Simulation summary

r2SCAN+rVV10 on rescaled rev-vdW-DF2 geometries gives subsurface interstitial F under the Si-terminated TaSi2(10-12) surface (the most weakly bound atom of an adsorbed layer of 4.9 F atoms/nm² (5 per cell), with the others left on the surface, most stable site 2.15 to 4.3 Å deep) (remark: the same calculation in rev-vdW-DF2 missed its lab check on pure metals; a host atom moved far off its site) an energy relative to F on the surface of 3.74 eV. BEEF-vdW on rescaled rev-vdW-DF2 geometries predicts that γ-TiAl(110), Al termination, with F in a subsurface interstitial site (indices of the four-atom cell, the most weakly bound atom of an adsorbed layer of 10.2 F atoms/nm² (7 per cell), with the others left on the surface, most stable site 2.15 to 5 Å deep) (remark: the same calculation in rev-vdW-DF2 missed its lab check on pure metals) has an energy relative to F on the surface of 2.71 eV. RPBE on rescaled rev-vdW-DF2 geometries predicts that F absorbed interstitially beneath the Ru/Si mixed-terminated RuSi(110) surface (CsCl-type structure) (the most weakly bound atom of an adsorbed layer of 5.5 F atoms/nm² (4 per cell), with the others left on the surface, most stable site 2.15 to 4.3 Å deep) (remark: the same calculation in rev-vdW-DF2 missed its lab check on pure metals; a host atom moved far off its site; metastable, as a structure with a displaced host atom lies lower; reference state: metastable, as a structure with another adatom moved lies lower) has an energy relative to F on the surface of 4.58 eV.